Simulation summary

We ran DFT-r2SCAN on KBe2B3O7 [C2/c] and found that its effective mass of electrons at an angle of 8° to the normal of the ab plane is 0.43 m_0, its effective mass mn* for electrons 8° away from the a axis is 0.67 m_0 and its electron mass parallel to the b-axis is 0.70 m_0. When Cs4Sb2Se5 [Cm] is calculated with r2SCAN+rVV10, the distance to the convex hull is 31 meV/atom, the E_coh is 3.04 eV per atom, the crystallographic density Dx is 4.18 g/cm^3 and the formation enthalpy with spin-orbit coupling is -1.014 eV per atom. When Sr2Au4In2Ga [I4/mmm] is calculated with DFT-r2SCAN, the enthalpy of formation is -0.54 eV per atom. We ran DFT-r2SCAN on NiAu2Zn4 [I4/mmm] and found that its worst-axis resistivity scaling figure of merit ρ0 × λ is 9.21 ×10⁻¹⁶ Ω m².